First-principles data

* bare Ru(0001) surface, surface Ru atom (bonded to H and 9 Ru; level with the adsorbate-free surface's top heavy atom) beside the adsorbed product of the step Ru(EtCp)2 → Ru(EtCp)* + EtCp*, θ = 0.99 nm⁻²: r2SCAN ΔSCF on r2SCAN+rVV10 geometries (remark: its lab check passed, but had no case like this; the product may have lower forms) BE(Ru 3d5/2) relative to the Fermi edge with single-line experimental calibration 279.76 eV, Ru 3d5/2 relative binding energy (substrate line set to zero) -0.24 eV, Ru 3d5/2 XPS shift due to initial-state effects, measured from the substrate's own peak -0.20 eV, relaxation contribution to the Ru 3d5/2 chemical shift with respect to the substrate peak -0.04 eV